- Si$_3$N$_4$ with an overlayer of SiO$_2$, added P atom (bonded to 3 N at 1.70 to 1.76 Å; 2.1 Å into the amorphous Si3N4 from the interface) at a Si dangling bond (backed by three N) with P in place of the Si (charge 0; 2.1 Å into the amorphous Si3N4 from the interface) in a stack: HSE06 (remark: one small model of the interface) ground-state intrinsic atomic orbital (IAO) charge on the phosphorus atom 0.99 e